| compound | system | theory | remark | tail-group tilt (from surface normal) [deg] |
|---|---|---|---|---|
| bare (1̄11) surface of the monoclinic polymorph of ZrO₂ | ordered monolayer of the carboxylic acid C13H10O2 (R-COOH → RCOO* + H*, R = biphenyl-4-yl, H* on a surface anion), surface density 2.25 molecules per nm², 1 in each cell | rev-vdW-DF2 | this kind of calculation missed its lab check; such tilts were far too large | 58 |